First-principles data

When Ag₅Au₅Zn₂ (C2/m) is calculated with r2SCAN, the elastic modulus c44 is 43.5 GPa, the elastic modulus c55 is 44.0 GPa, the elastic modulus c66 is 28.4 GPa, the elastic modulus c15 is -4.0 GPa, the elastic modulus c25 is -0.9 GPa and the elastic modulus c35 is -8.1 GPa.
When ordered Sc₃PSe₀.₅S₁.₅ (C2/m) is calculated with r2SCAN, the elastic modulus c44 is 92.8 GPa, the elastic modulus c55 is 56.3 GPa, the elastic modulus c66 is 52.0 GPa, the elastic modulus c15 is 18.2 GPa, the elastic modulus c25 is -10.2 GPa and the elastic modulus c35 is -6.3 GPa.
When Ba8CuAu3 (R-3m) is calculated with r²SCAN+rVV10, the elastic modulus c11 is 24.4 GPa, the elastic modulus c12 is 9.8 GPa, the elastic modulus c13 is 7.6 GPa, the elastic modulus c33 is 16.8 GPa, the elastic modulus c44 is 5.2 GPa and the elastic modulus c14 is 0.9 GPa.
When LaY₂Ni₂B₂N₃ (I4/mmm) is calculated with r2SCAN, the elastic modulus c11 is 279 GPa, the elastic modulus c12 is 143 GPa, the elastic modulus c13 is 93.4 GPa, the elastic modulus c33 is 309 GPa, the elastic modulus c44 is 86.7 GPa and the elastic modulus c66 is 125 GPa.